Computed values

Within HSE06, interstitial gold (Au_i) in 4H-SiC (P63mc) (4H polytype, charge +2, spin 1/2, about Cs symmetry, nucleus: Si with 4 C at 1.83 to 1.90 Å, 1.83 Å from the atom with the most spin) (remark: the isotropic part lacks core polarization) is found to have an isotropic ²⁹Si hyperfine coupling a of 21.8 MHz and an axial ²⁹Si hyperfine coupling b (A∥ = a + 2b) of 0.26 MHz.